Computed values

| Crystal | Symmetry | System | Method | Remark | Result |
|---|---|---|---|---|---|
| V0.75Ti0.25O2 | #12 | randomly substituted solid solution | r2SCAN+U | - | mixing energy 4.8 meV per atom; regular solution parameter Ω 0.077 eV per shared site; total spin moment per atom 0.25 Bohr magnetons per atom; ρ 3.93 g/cc; deviation from Vegard's law, (V − V_Vegard)/V_Vegard 0.4 % |
| MgGe0.125Si0.875As2 | I-42d | random alloy | r2SCAN meta-GGA | - | mixing energy 0.3 meV per atom; regular solution parameter Ω 0.011 eV per shared site; ρ 3.66 g/cc; deviation from Vegard's law, (V − V_Vegard)/V_Vegard 0.0 % |
| Sc0.233Zr0.767N | #225 | randomly substituted solid solution | r2SCAN meta-GGA | Its Zr was calculated without spin, though such an ion may have a moment. In our three tests the state with spin was the lower, so these values may be a wrong state's | mixing energy -22.9 meV per atom; regular solution parameter Ω -0.256 eV per shared site; ρ 6.60 g/cc; deviation from Vegard's law, (V − V_Vegard)/V_Vegard -0.1 % |
| Ru0.5Co0.5 | #194 | randomly substituted solid solution | r2SCAN meta-GGA | - | mixing energy 158.2 meV per atom; regular solution parameter Ω 0.633 eV per shared site; total spin moment per atom 0.88 Bohr magnetons per atom; ρ 10.86 g/cc; deviation from Vegard's law, (V − V_Vegard)/V_Vegard 1.9 % |
| CuAl(Te0.375Se0.625)2 | #122 | randomly substituted solid solution | r2SCAN+rVV10 | - | mixing energy 20.9 meV per atom; regular solution parameter Ω 0.178 eV per shared site; ρ 5.06 g/cc; deviation from Vegard's law, (V − V_Vegard)/V_Vegard 0.1 % |
| LaV0.25Pd0.75O3 | P21/c | random alloy | r2SCAN+U | The cell didn't keep the structure that is given, since it was strained by 6%, so its values are those of a distorted form | mixing energy -18.6 meV per atom; regular solution parameter Ω -0.496 eV per shared site; ρ 6.93 g/cc; deviation from Vegard's law, (V − V_Vegard)/V_Vegard 5.3 % |
| Si2.625Fe0.375N4 | #176 | randomly substituted solid solution | r2SCAN meta-GGA | - | mixing energy 59.1 meV per atom; regular solution parameter Ω 1.260 eV per shared site; ρ 3.35 g/cc; deviation from Vegard's law, (V − V_Vegard)/V_Vegard 1.1 % |
| Fe0.75Co0.25Pt | P4/mmm | random alloy | r2SCAN meta-GGA | - | mixing energy -20.5 meV per atom; regular solution parameter Ω -0.218 eV per shared site; total spin moment per atom 1.66 Bohr magnetons per atom; ρ 15.14 g/cc; deviation from Vegard's law, (V − V_Vegard)/V_Vegard 0.3 % |
| Ca2Ge0.75Si0.25O4 | #62 | randomly substituted solid solution | r2SCAN meta-GGA | - | mixing energy 1.2 meV per atom; regular solution parameter Ω 0.045 eV per shared site; ρ 3.42 g/cc; deviation from Vegard's law, (V − V_Vegard)/V_Vegard 0.0 % |
| Sc0.25Mn0.75B2 | #191 | randomly substituted solid solution | r2SCAN meta-GGA | - | mixing energy 31.9 meV per atom; regular solution parameter Ω 0.510 eV per shared site; ρ 4.82 g/cc; deviation from Vegard's law, (V − V_Vegard)/V_Vegard 1.3 % |
| SnS1.487O0.513 | P-3m1 | random alloy | r2SCAN+rVV10 | - | mixing energy 47.4 meV per atom; regular solution parameter Ω 0.373 eV per shared site; ρ 4.46 g/cc; deviation from Vegard's law, (V − V_Vegard)/V_Vegard 7.2 % |
| Si(S0.25Se0.75)2 | #72 | randomly substituted solid solution | r2SCAN+rVV10 | - | mixing energy 3.2 meV per atom; regular solution parameter Ω 0.025 eV per shared site; ρ 3.31 g/cc; deviation from Vegard's law, (V − V_Vegard)/V_Vegard 0.4 % |